First-principles data

[HSE06] wurtzite GaN, As-for-N substitution adjacent to an As-for-N substitution (As_N–As_N), total spin moment of 1 μB in the +1 charge state and 0 μB in the 0 charge state (remark: from an extrapolated curve; such barriers missed their lab check, and real ones can be far lower): ΔEb for hole capture, q = 0 (classical, from potential energy curves along the configuration coordinate) = 0.33 eV
[HSE06] monoclinic ZrO2, Nb-for-Zr substitution adjacent to an Y-for-Zr substitution (Nb_Zr–Y_Zr), charge +1, spin 1/2, about C1 symmetry, nucleus: Zr with 7 O at 2.03 to 2.34 Å, 2.17 Å from the atom with the most spin (remark: the isotropic part is numerically unsure by about 3 MHz; the isotropic part lacks core polarization): ⁹¹Zr isotropic hyperfine coupling constant = 10.7 MHz
[r²SCAN] bixbyite In2O3 [Ia-3], C on O's site next to interstitial H, net spin 1 μB at charge 0 and 0 μB at charge -1 (remark: one charge is never the lowest (negative U); such energies were too low in their lab check): Franck-Condon photoionization energy for electron release from charge -1 = 0.76 eV
[r²SCAN-D4/SMD//B3LYP-D4] In–P bond scission in In(OH)2(H2O)-PH2, a molecular model of InP, via acidic hydrolysis with H3O⁺ in water, 1 additional explicit water molecule(s), etchant 1 mol/L, hydrolysis pathway (remark: this method missed its lab check; the change with temperature is unreliable; the metal has fewer neighbors than in many solids, so may react far more easily than its film; the metal may hold too few waters; with so few waters the barrier may be far off; ωB97M-V's barriers on metals are below measured ones): per-bond log10 TST rate (rate in s⁻¹) for 1 M etchant at T = 80 °C = -1.0, per-bond log10 TST rate (rate in s⁻¹) for 1 M etchant at T = 160 °C = 1.1
[harmonic transition-state theory on r²SCAN+rVV10//rev-vdW-DF2] reaction Ni(EtCp)* → Ni(cyclo[C(CHCH3)CHCHCHCH])* + H* on Ni/Si-terminated NiSi(010) (axes b < a < c) (remark: the same calculation in rev-vdW-DF2 missed its lab check on barriers; the barrier may be too low, as DFT didn't follow the whole path): log10 of the rate constant of the forward reaction in s⁻¹ at 200 °C = 7.1, log10 of the rate constant of the forward reaction in s⁻¹ at 300 °C = 8.2, log10 of the rate constant of the forward reaction in s⁻¹ at 400 °C = 8.9
[r²SCAN+rVV10] free-standing (100) film of body-centred-tetragonal AlN, space group P42/mnm, 6 cation layers thick, indices based on a 5.3 × 5.3 × 3.1 Å unit cell, 2×1 supercell, coverage of 3 H2O per 33 Å² on each side (remark: not checked against measurements; sensitive to the arrangement of H; the k-mesh can miss a band edge): ionisation potential averaged over the two faces = 5.59 eV, electron affinity χ (two-surface average) = 1.41 eV, theoretical electronic band gap (counting any surface states) = 4.18 eV
[r²SCAN+rVV10//rev-vdW-DF2] the reaction AlH(CH3)2* → AlH(CH3)* + CH3* on Al-terminated Al3Ta(110) precovered with 8.6 CH3O per nm², 1.4 nm² cell (remark: the same calculation in rev-vdW-DF2 missed its lab check on clean surfaces' barriers; the layer has a lower arrangement that the search missed; the surface itself rearranges; the layer rearranges into a higher form than its reference, and a lower one may exist; only an estimate, as no saddle converged): ETS − E(gas-phase reactant) = 0.47 eV
[PBEsol ΔSCF on r²SCAN+rVV10 geometries] Ru(0001)-(2×2) with 0.25 ML of O in hcp sites, O atom (in C12H9Co2O6; bonded to C, and to Ru of the surface; O-C 1.24 Å, O-surface Ru 2.19 Å; one of 2 alike) of reacted dicobalt hexacarbonyl tert-butylacetylene (split into C12H9Co2O6 (on O and Ru) and H (on Ru)), 0.57 nm⁻² coverage (remark: not checked against measurements; other products may be lower): ΔEB(O 1s) + Φ(adsorbate-free surface), relative to gaseous Co2(CO)6(HC≡CtBu), O bonded to C = -3.22 eV
[RPBE] Cl migration along the fcc Au Σ11 (113)[1-10] symmetric tilt GB (remark: the same calculation in r2SCAN missed its lab check): activation energy for diffusion along [1-10] (including any defect formation energy) = 0.72 eV, activation energy for diffusion along [33-2] (including any defect formation energy) = 0.91 eV, minimum activation energy over directions, referenced to bulk diffusion = 0.04 eV, difference between grain-boundary and bulk activation energies plus segregation energy (lowest-barrier direction) = -0.29 eV
[HSE06 on r²SCAN geometries] GaP [F-43m], substitutional S on the P site at the P-core 30° Shockley partial, Burgers vector 1/6⟨112⟩, line along ⟨110⟩, glide plane (111), core structure: glide set, with its core atoms paired along the line, one defect per 15.4 Å of line (remark: not checked against measurements; includes the potential of a charged line, which depends on the cell): ε(+1/-1) − E_VBM,bulk at the core = 0.65 eV
[r²SCAN] ZnTe [F-43m], stretched along [110], otherwise unconstrained: volume change at 15% tensile strain = 5.1 %, volume change at 17.5% tensile strain = 5.5 %, volume change at 20% tensile strain = 5.9 %, volume change at 22.5% tensile strain = 5.9 %, volume change at 25% tensile strain = 6.1 %, volume change at 27.5% tensile strain = 6.1 %
[RPBE//rev-vdW-DF2] reaction Rh(acac)3(g) + 69/4 O2(g) → Rh(s) + 15 CO2(g) + 21/2 H2O(g), acac: acetylacetonate (remark: this method missed its lab check, putting depositions too far uphill): electronic energy of reaction = -70.82 eV, free energy change of the reaction at 200 °C, 1 bar of each gas = -75.26 eV, free energy change of the reaction at 300 °C, 1 bar of each gas = -76.22 eV, free energy change of the reaction at 400 °C, 1 bar of each gas = -77.19 eV
[harmonic transition-state theory on r²SCAN+rVV10//rev-vdW-DF2] decomposition of surface-bound N2O to surface-bound N2 and O on Mo(110) with 1.7 coadsorbed C6H6 per nm², A = 1.75 nm² (remark: the same calculation in rev-vdW-DF2 missed its lab check on clean surfaces' barriers; an adsorbed state may be short-lived; it may split as it lands): log10 of the rate constant of the forward reaction in s⁻¹ at 200 °C = 12.5, log10 of the rate constant of the forward reaction in s⁻¹ at 300 °C = 12.7, log10 of the rate constant of the forward reaction in s⁻¹ at 400 °C = 12.7
[CCSD(T)//ωB97X-D3(BJ)] gas-phase dissociative ionization e⁻ + Mg(iPr)2 → Mg(iPr)⁺ + iPr + 2 e⁻ (remark: not checked against measurements): 0 K thermochemical threshold energy = 8.41 eV
[r²SCAN+rVV10 on rev-vdW-DF2 geometries] bare β-Mo2N(001), ordered monolayer of the thiol C6H6S (R-SH → RS* + ½ H2, R = phenyl), molecular coverage 3.69 nm⁻², 2 per periodic cell (remark: not checked against measurements; r2SCAN+rVV10's magnetism here may be an artefact): work function of the surface without the monolayer = 3.80 eV
[detailed balance with unit sticking on rev-vdW-DF2] Al(acac)I2 adsorbed on Al-terminated NiAl(100), acac: acetylacetonate (remark: this method missed its lab check on binding energies): lg(k_des/s⁻¹) at T = 200 °C = -20.3, lg(k_des/s⁻¹) at T = 300 °C = -13.4, lg(k_des/s⁻¹) at T = 400 °C = -8.6
[r²SCAN+rVV10//rev-vdW-DF2] splitting of adsorbed SiHCl3 into adsorbed SiCl3 and one hydrogen adatom on Si-terminated TaSi2(10-12) with silicon predeposited at an areal density of 11.8 atoms/nm², A = 1.53 nm² (remark: the same calculation in rev-vdW-DF2 missed its lab check on clean surfaces' barriers): transition-state energy relative to the adsorbed reactant = 0.74 eV, ETS − E(gas-phase reactant) = 0.25 eV
[r²SCAN on r²SCAN+rVV10 geometries] hydroxyl-terminated alpha-Al2O3(1-102) with 4.1 terminal and 4.1 bridging OH groups per square nanometer, surface Al atom (bonded to 5 O, and to Cl of the adsorbate; 1.6 Å below the adsorbate-free surface's top heavy atom) beside reacted SiMe3Cl (split into C3H9Si (on O) and Cl (on Al)), 0.82 nm⁻² coverage (remark: other products may be lower): ground-state partial charge on Al from Bader analysis = 2.50 e, atoms-in-molecules (AIM) charge on Al with the core vacancy present and its charge counted = 2.87 e
[optB88-vdW on rev-vdW-DF2 geometries] bare w-ZnO(10-10), ordered monolayer of the amine C18H39N (R-NH2 → RNH2*, R = octadecyl), molecular coverage 3.98 nm⁻², 2 per periodic cell (remark: this kind of calculation missed its lab check; such changes were mostly too negative): work function shift ΔΦ on coating (vacuum-level step, excluding band bending) = -2.46 eV
[DD-PBE0 on HSE06 geometries] zinc-blende GaAs [F-43m], Ga antisite on the As site adjacent to a Ga antisite on the As site (Ga_As–Ga_As), charge -1, spin 1/2, about C1 symmetry, nucleus: Ga with 3 As at 2.45 Å and 1 Ga at 2.55 Å, 2.55 Å from the atom with the most spin (remark: sensitive to the k-mesh; the isotropic part lacks core polarization): isotropic hyperfine parameter a(⁶⁹Ga) = 222 MHz, axial hyperfine coupling constant b of ⁶⁹Ga (with A∥ = a + 2b) = 47.9 MHz
[r²SCAN+rVV10 on rev-vdW-DF2 geometries] (0001) plane of low quartz (α-SiO2) with a silanol number of 9.7 OH/nm² (all geminal), ordered monolayer of the silanetriol C6H3F5O3Si (O-H* + R-Si(OH)3 → O-Si(OH)2R* + H2O, R = pentafluorophenyl), molecular coverage 3.25 nm⁻², 2 per periodic cell (remark: this kind of calculation missed its lab check; such changes were mostly too negative; the silanes aren't cross-linked; includes a rearrangement of the surface): work function shift ΔΦ on coating (vacuum-level step, excluding band bending) = 0.31 eV
[ωB97M-V//r²SCAN+rVV10] bare zinc-blende ZnS(110), etch step *ZnF + HF(g) → *ZnF-F + H (on 1 S) (HF splitting its H-F bond; once the site has reacted with 1 HF), 1.22 nm² cell (remark: not checked against measurements): reactant adsorption energy before reaction (negative means binding) = -1.20 eV, reaction energy from the separated reactants to the product = -0.31 eV
[rev-vdW-DF2] hydroxylated monoclinic HfO2(001), with 7.6 bridging OH per nm², band of the O-H stretch of hydrogen-bonded OH bonded to two Hf (4 modes per cell), 1.1 nm² cell (remark: not checked against measurements): IR intensity per cell from the dynamic dipole normal to the surface = 12 km/mol
[r²SCAN on HSE06 geometries] beta-Ga2O3 [C2/m], Sr-for-Ga substitution (Sr_Ga), charge 0, spin 1/2, on the Ga site with 6 O at a mean 2.00 Å, about C1 symmetry, nucleus: Ga with 6 O at 1.93 to 2.08 Å, 3.25 Å from the atom with the most spin (remark: a lower, rearranged state exists; the isotropic part lacks core polarization; in a test radical the isotropic part was over 25% off the all-electron value): isotropic hyperfine parameter a(⁶⁹Ga) = -31.5 MHz, axial hyperfine coupling constant b of ⁶⁹Ga (with A∥ = a + 2b) = 0.41 MHz
[DD-PBE0 on HSE06 geometries] 4H-SiC [P63mc], Cl on C's site next to interstitial N, 4H polytype, charge -1, spin 1/2, on the hexagonal site of C, about Cs symmetry, nucleus: Cl with 3 Si at 1.94 to 2.41 Å and 1 N at 2.16 Å, part of the defect, 1.94 Å from the atom with the most spin: quadrupolar coupling constant CQ of chlorine-35 = -12.8 MHz, Voronoi spin population of the atom = 0.013 electrons
[PBEsol] a single Cr adatom on Pd(111) (remark: the same calculation in r2SCAN+rVV10 missed its lab check on barriers): hopping barrier along the easiest diffusion direction = 0.080 eV
[r²SCAN] ZrSi2 [Cmcm], Ir diffusion by exchange with a vacancy, on Si's site, paired with a Si vacancy, axes c < a < b, rich limits from the pure elements or spontaneous vacancy formation, competing phases ignored (remark: this method missed its lab check; diffusion in real samples may be far faster): activation energy for diffusion including vacancy formation in the zirconium-rich limit = 1.75 eV, activation energy for diffusion including vacancy formation in the silicon-rich limit = 2.54 eV
[r²SCAN ΔSCF] periclase (MgO), Ga-for-Mg substitution adjacent to a N-for-O substitution (Ga_Mg–N_O), charge 0, atom: N with 1 Ga at 1.92 Å and 5 Mg at 2.09 to 2.13 Å, part of the defect (remark: such values missed their lab check): N 1s core-level shift with respect to N_O in the -1 charge state = 1.38 eV, initial-state component of the N 1s XPS chemical shift, referenced to nitrogen substituting for oxygen in the -1 charge state = 1.52 eV, final-state contribution to the N 1s core-level shift relative to N on the O site in charge state -1 = -0.14 eV
[TASK] C replacing O, plus added H, near the interface of an amorphous SiO2 layer on amorphous InGaZnO4, 1.2 Å from interface 1 on the amorphous SiO2 side (remark: one site in one model; the same calculation in HSE06 missed its lab check): (0/-1) charge transition level above the VBM of amorphous InGaZnO4 = 1.68 eV
[rev-vdW-DF2] SiH2I2* → SiH2I* + I* on the Si-terminated MnP-type RhSi(011) surface (b < a < c setting) with 12.6 Si nm⁻² preadsorbed, A = 1.58 nm² (remark: this method missed its lab check on clean surfaces' barriers; the search may have missed a lower arrangement of the layer; it binds differently on the clean surface): ΔETS relative to the clean surface (gas-phase reference for both) = -0.09 eV
[optB88-vdW//rev-vdW-DF2] CH3CHCH2 on Al-terminated D0₂₃-ZrAl3(110) (remark: the same calculation in rev-vdW-DF2 missed its lab check on binding energies): adsorption Gibbs free energy ΔG_ads(T, p) at T = 200 °C and p = 10 Pa, harmonic approximation = 0.28 eV, adsorption Gibbs free energy ΔG_ads(T, p) at T = 300 °C and p = 10 Pa, harmonic approximation = 0.55 eV, adsorption Gibbs free energy ΔG_ads(T, p) at T = 400 °C and p = 10 Pa, harmonic approximation = 0.81 eV
[LAK on r²SCAN geometries] gallium zinc oxide (amorphous, 1 Ga per 5 Zn), Zn atom (bonded to 3 O and 1 H; to 4 O without the defect; 1.66 Å from the defect) at an O vacancy holding one H (charge -1; as H on metal; the missing O was bonded to 5 Zn; nearest metals Zn at 2.0 Å, Zn at 2.0 Å, Zn at 2.2 Å, Zn at 2.4 Å and Zn at 2.5 Å) (remark: such values missed their lab check; a learned potential made the glass; it may ionize in a larger cell; metals trap two of the electrons, and in HSE06 such forms are almost never as stable as charge +1): ⁶⁷Zn quadrupolar coupling constant C_Q = 17.0 MHz